DFT results

TiSc3N4 (Pm-3m) | RPBE | density of states within about 0.2 eV of the Fermi level: 0.170 states/eV per atom
ordered Ta0.25Nb0.75 (Pm-3n), in the unit cell of TaMo3 | GGA-PBEsol | density of states within about 0.2 eV of the Fermi level: 1.282 states/eV per atom
La2Au2SnAs (P-6m2) | RPBE | density of states within about 0.2 eV of the Fermi level: 0.779 states/eV per atom
HfZrN2 (Pmmn) | r²SCAN | density of states within about 0.2 eV of the Fermi level: 0.222 states/eV per atom
NiPtGeSi (Pm), under biaxial strain of +1.5% in the (001) plane | GGA-PBEsol | density of states within about 0.2 eV of the Fermi level: 0.341 states/eV per atom
anti-CdI2-type Ta2C, -1.5% (0001) biaxial strain, out-of-plane dimension fixed | GGA-PBEsol (remark: doubtful: the k-mesh, or the interpolation on it, may be too coarse) | density of states within about 0.2 eV of the Fermi level: 0.226 states/eV per atom | mean Fermi velocity: 4.011 10⁵ m/s
ordered PdGe0.5Si0.5 (P4/mmm) | WC | density of states within about 0.2 eV of the Fermi level: 0.500 states/eV per atom | mean Fermi velocity: 6.351 10⁵ m/s
AgCo (R-3m) | GGA-PBEsol | density of states within about 0.2 eV of the Fermi level: 1.119 states/eV per atom | mean Fermi velocity: 3.210 10⁵ m/s | spin polarisation near the Fermi level: -74.34 % | largest spin moment on one atom: 1.736 μB